| Formula | Symmetry | Case | Theory | Result |
|---|---|---|---|---|
| MgCd2Zn3O6 | Cm | - | GGA-PBEsol | hole mass (harmonic mean over directions) 0.346 m_e |
| SnSi5C6 | P3m1 | ε_biax = -3.6% in the (10-10) plane | MACE-MPA-0 (machine-learned potential) | energy relative to the unstrained cell 44.02 meV/atom; mean in-plane stress, positive in tension -18.12 GPa |
| Cs4RbI3Br2 | P4/mmm | - | PET-MAD-S 1.6+D3(BJ) (machine-learned potential) | volume 43 Å³/atom |
| CaCu5-type Cu5La | P6/mmm | - | vdW-DF-C09 | volume 15 Å³/atom |
| Al3YIn2N6 | Cm | - | SevenNet-0 (machine-learned potential) | bulk modulus 147 GPa |
| AlGa5P6 | P3m1 | +1% uniaxial deformation along [1-100] | GGA-PBE | hole mass (harmonic mean over directions) 0.264 m_e; energy relative to the unstrained cell 0.812 meV/atom; uniaxial stress, positive in tension 1.332 GPa |
| CuNi5Ru | P-6m2 | - | GGA-PBE | energy of formation 0.1 eV/atom |
| antiperovskite Sc3BIn | - | - | GGA-PBEsol | density of states within about 0.2 eV of the Fermi level 0.933 states/eV per atom; shear modulus (Hill average) 58.18 GPa; Young's modulus (Hill average) 141.5 GPa; elastic constant C11 172.1 GPa; elastic constant C12 38.40 GPa; elastic constant C44 53.01 GPa |
| thortveitite (Sc2Si2O7) | - | ε_biax = +3% in the (001) plane | LDA | calculated smallest direct gap 4.293 eV |
| monoclinic BiBaO3 | C2/m | - | GGA-PBE | density of states within about 0.2 eV of the Fermi level 0.041 states/eV per atom |
| NaHTeO4 | P2_1/c | - | MACE-MPA-0+D3(BJ) (machine-learned potential) | bulk modulus 16 GPa |
| Ge5Si | Imm2 | - | MACE-MPA-0 (machine-learned potential) | volume 23 Å³/atom |